Calculated properties

- Hf1 Pt2 S8 Sn1 (P2/m, #10): rVV10 lowest ω_opt(Γ) (< 0 if imaginary) 29.49 cm⁻¹
- Cd4 S1 Sn1 Te4 (R-3m, #166): PET-OMAD-S (machine-learned potential) lowest ω_opt(Γ) (< 0 if imaginary) -33.37 cm⁻¹
- Mg1 S4 Te2 Zn5 (R3, #146): PET-OMat-S (machine-learned potential) lowest ω_opt(Γ) (< 0 if imaginary) 54.94 cm⁻¹
- Cu5 Pt7 (P3m1, #156): PET-OMat-S (machine-learned potential) lowest ω_opt(Γ) (< 0 if imaginary) -30.79 cm⁻¹
- O6 Pb1 Sr1 V1 Zr1 (F-43m, #216): PET-OMat-S (machine-learned potential) lowest ω_opt(Γ) (< 0 if imaginary) -120.0 cm⁻¹
- MgHg3S2Se2 (R3m): DFT-r2SCAN lowest ω_opt(Γ) (< 0 if imaginary) 18.32 cm⁻¹
- Ac2 Hf1 N2 Se2 (I4/mmm, #139): DFT-PBEsol lowest ω_opt(Γ) (< 0 if imaginary) 67.39 cm⁻¹, optical absorption threshold at 10 per micron 2.423 eV, R(589 nm) 29.83 %, n(589 nm) 3.375, imaginary part of the refractive index at 589 nm 0.312, n(193 nm) 2.181
- C6H4INO (P21): rVV10 lowest ω_opt(Γ) (< 0 if imaginary) 35.24 cm⁻¹
- C10H8Br2Fe (P2_1, #4): r2SCAN+D3(BJ) lowest ω_opt(Γ) (< 0 if imaginary) 28.22 cm⁻¹
- Cd1 P1 Sb1 (R3m, #160): vdW-DF-C09 lowest ω_opt(Γ) (< 0 if imaginary) 76.51 cm⁻¹
- Au2 In3 Sb5 (C2/m, #12): PET-MAD-S 1.6 (machine-learned potential) lowest ω_opt(Γ) (< 0 if imaginary) 39.30 cm⁻¹
- Ni5 Ru1 Ta1 W1 (Amm2, #38): MACE-MPA-0 (machine-learned potential) lowest ω_opt(Γ) (< 0 if imaginary) 75.81 cm⁻¹
- Mg2TaN3 (C2/c): DFT-PBEsol lowest ω_opt(Γ) (< 0 if imaginary) 119.7 cm⁻¹, orientationally averaged electronic relative permittivity εr,∞ 6.202, zero-frequency electronic refractive index (directional average) 2.490
- Al6 Cu3 Pt1 Ru2 (P4/mmm, #123): DFT-PBEsol lowest ω_opt(Γ) (< 0 if imaginary) 59.19 cm⁻¹
- Ni6Cu5Al (Immm): PET-OMat-S (machine-learned potential) lowest ω_opt(Γ) (< 0 if imaginary) 118.7 cm⁻¹
- KBaP (F-43m): SOGGA lowest ω_opt(Γ) (< 0 if imaginary) 116.9 cm⁻¹, linear birefringence (e-ray index minus o-ray index) 0.000